AlHCl2/D0_23-ZrAl3(110) (Al-terminated) by r2SCAN+rVV10//rev-vdW-DF2 (remark: the same calculation in rev-vdW-DF2 missed its lab check on binding energies) → harmonic ΔG_ads at 200 °C, 10 Pa -1.05 eV, harmonic ΔG_ads at 300 °C, 10 Pa -0.79 eV, harmonic ΔG_ads at 400 °C, 10 Pa -0.53 eV
Al(CH3CH(CH2)CH3)2(CH2CHCH2)* on NiAl(100) (Al-terminated) by rev-vdW-DF2 (remark: this method missed its lab check on binding energies) → harmonic ΔG_ads at 200 °C, 10 Pa -1.61 eV, harmonic ΔG_ads at 300 °C, 10 Pa -1.29 eV, harmonic ΔG_ads at 400 °C, 10 Pa -0.97 eV
CH3CHCH2* on TiSi2(131) (C54 phase, Si/Ti termination, cell with a < b < c) by optB88-vdW//rev-vdW-DF2 (remark: the same calculation in rev-vdW-DF2 missed its lab check on binding energies) → harmonic ΔG_ads at 200 °C, 10 Pa 0.10 eV, harmonic ΔG_ads at 300 °C, 10 Pa 0.38 eV, harmonic ΔG_ads at 400 °C, 10 Pa 0.66 eV
MoH2Cp2 adsorbed on Mo(110) by rev-vdW-DF2 (remark: this method missed its lab check on binding energies; an adsorbate's ring lies on the surface, and has nearly left its metal; some starts fell apart, so it may be short-lived) → harmonic ΔG_ads at 200 °C, 10 Pa -3.41 eV, harmonic ΔG_ads at 300 °C, 10 Pa -3.13 eV, harmonic ΔG_ads at 400 °C, 10 Pa -2.85 eV
Pt(111) with adsorbed SiF3CH3 by optB88-vdW//rev-vdW-DF2 (remark: the same calculation in rev-vdW-DF2 missed its lab check on binding energies) → harmonic ΔG_ads at 200 °C, 10 Pa 0.72 eV, harmonic ΔG_ads at 300 °C, 10 Pa 0.94 eV, harmonic ΔG_ads at 400 °C, 10 Pa 1.16 eV
Rh(100) with adsorbed CF3C(O)CCOH by optB88-vdW//rev-vdW-DF2 (remark: the same calculation in rev-vdW-DF2 missed its lab check on binding energies) → harmonic ΔG_ads at 200 °C, 10 Pa -2.87 eV, harmonic ΔG_ads at 300 °C, 10 Pa -2.55 eV, harmonic ΔG_ads at 400 °C, 10 Pa -2.23 eV
Ni(CH2CHCH2)2(ads) on the mixed Ni–Si termination of NiSi(010) (unit cell edges b < a < c) by RPBE//rev-vdW-DF2 (remark: the same calculation in rev-vdW-DF2 missed its lab check on binding energies; some starts fell apart, so it may be short-lived) → harmonic ΔG_ads at 200 °C, 10 Pa -0.21 eV, harmonic ΔG_ads at 300 °C, 10 Pa 0.09 eV, harmonic ΔG_ads at 400 °C, 10 Pa 0.40 eV
Al(N(CH3)2)Cl2 adsorbed on Al/Ru-terminated RuAl(110) by RPBE//rev-vdW-DF2 (remark: the same calculation in rev-vdW-DF2 missed its lab check on binding energies) → harmonic ΔG_ads at 200 °C, 10 Pa 0.26 eV, harmonic ΔG_ads at 300 °C, 10 Pa 0.55 eV, harmonic ΔG_ads at 400 °C, 10 Pa 0.84 eV
Cu(dmap)2 adsorbed on Al/Cu-terminated η2-CuAl(001) (axes b < c < a), dmap: 1-dimethylamino-2-propoxide by RPBE//rev-vdW-DF2 (remark: the same calculation in rev-vdW-DF2 missed its lab check on binding energies) → harmonic ΔG_ads at 200 °C, 10 Pa -1.13 eV, harmonic ΔG_ads at 300 °C, 10 Pa -0.82 eV, harmonic ΔG_ads at 400 °C, 10 Pa -0.50 eV
CH3N(CH3)CH2CHNCH3 adsorbed on Al-terminated Ni2Al3(10-11) by r2SCAN+rVV10//rev-vdW-DF2 (remark: the same calculation in rev-vdW-DF2 missed its lab check on binding energies) → harmonic ΔG_ads at 200 °C, 10 Pa -1.68 eV, harmonic ΔG_ads at 300 °C, 10 Pa -1.36 eV, harmonic ΔG_ads at 400 °C, 10 Pa -1.04 eV
SiF3CH3 adsorbed on the Co/Si termination of CoSi2(110) by rev-vdW-DF2 (remark: this method missed its lab check on binding energies) → harmonic ΔG_ads at 200 °C, 10 Pa 0.84 eV, harmonic ΔG_ads at 300 °C, 10 Pa 1.06 eV, harmonic ΔG_ads at 400 °C, 10 Pa 1.28 eV
SiH2Br2/MoSi2(110) (tetragonal phase, Mo/Si-terminated) by rev-vdW-DF2 (remark: this method missed its lab check on binding energies; some starts fell apart, so it may be short-lived) → harmonic ΔG_ads at 200 °C, 10 Pa -0.92 eV, harmonic ΔG_ads at 300 °C, 10 Pa -0.67 eV, harmonic ΔG_ads at 400 °C, 10 Pa -0.42 eV
adsorbed SiHF3 on ZrSi2(021) (axes c < a < b) with Si termination by r2SCAN+rVV10//rev-vdW-DF2 (remark: the same calculation in rev-vdW-DF2 missed its lab check on binding energies) → harmonic ΔG_ads at 200 °C, 10 Pa 0.85 eV, harmonic ΔG_ads at 300 °C, 10 Pa 1.06 eV, harmonic ΔG_ads at 400 °C, 10 Pa 1.27 eV
W(110) with adsorbed CH3C(CH2)OH by RPBE//rev-vdW-DF2 (remark: the same calculation in rev-vdW-DF2 missed its lab check on binding energies) → harmonic ΔG_ads at 200 °C, 10 Pa 0.47 eV, harmonic ΔG_ads at 300 °C, 10 Pa 0.76 eV, harmonic ΔG_ads at 400 °C, 10 Pa 1.04 eV
SiH3Br adsorbed on Si-terminated HfSi(210) (axes b < c < a) by rev-vdW-DF2 (remark: this method missed its lab check on binding energies; some starts fell apart, so it may be short-lived) → harmonic ΔG_ads at 200 °C, 10 Pa -0.53 eV, harmonic ΔG_ads at 300 °C, 10 Pa -0.28 eV, harmonic ΔG_ads at 400 °C, 10 Pa -0.02 eV
Al(N(CH3)2)I2 adsorbed on Al/Cu-terminated θ-CuAl2(101) by rev-vdW-DF2 (remark: this method missed its lab check on binding energies) → harmonic ΔG_ads at 200 °C, 10 Pa -0.84 eV, harmonic ΔG_ads at 300 °C, 10 Pa -0.54 eV, harmonic ΔG_ads at 400 °C, 10 Pa -0.25 eV
SiH2Br2 on Si-terminated Mo5Si3(110) by rev-vdW-DF2 (remark: this method missed its lab check on binding energies) → harmonic ΔG_ads at 200 °C, 10 Pa -0.23 eV, harmonic ΔG_ads at 300 °C, 10 Pa 0.03 eV, harmonic ΔG_ads at 400 °C, 10 Pa 0.29 eV
SiCl3OC(CH3)(CHC(CH3)(O)) adsorbed on Sc/Si-terminated ScSi(010) (axes c < a < b) by rev-vdW-DF2 (remark: this method missed its lab check on binding energies; a lower, chelated state may have been missed) → harmonic ΔG_ads at 200 °C, 10 Pa -1.92 eV, harmonic ΔG_ads at 300 °C, 10 Pa -1.61 eV, harmonic ΔG_ads at 400 °C, 10 Pa -1.31 eV
cyclo[CH2CH2CH2CHCH] adsorbed on Ir(100) by r2SCAN+rVV10//rev-vdW-DF2 (remark: the same calculation in rev-vdW-DF2 missed its lab check on binding energies) → harmonic ΔG_ads at 200 °C, 10 Pa -0.86 eV, harmonic ΔG_ads at 300 °C, 10 Pa -0.58 eV, harmonic ΔG_ads at 400 °C, 10 Pa -0.30 eV
[Al(N(CH3)2)2(Me-amd)] adsorbed on a (110)-oriented RhAl substrate with a mixed Al/Rh terminating layer, Me-amd: N,N'-dimethylacetamidinate by optB88-vdW//rev-vdW-DF2 (remark: the same calculation in rev-vdW-DF2 missed its lab check on binding energies) → harmonic ΔG_ads at 400 °C, 10 Pa -0.06 eV